DFT results

At the r²SCAN+rVV10 level, monoclinic AlCl3 [C2/m, no. 12] (at 600 K) shows a median phonon MFP for thermal transport of 13 nm, a v_median of heat-carrying phonons of 2.9 km s⁻¹ and a median relaxation time τ of the heat carriers of 3.9 ps.
According to r²SCAN, tetragonal Cs4O10Pa3 [I4/mmm, no. 139] (at 600 K) has a median phonon MFP for thermal transport of 5.3 nm, a v_median of heat-carrying phonons of 2.3 km s⁻¹ and a median relaxation time τ of the heat carriers of 3.0 ps.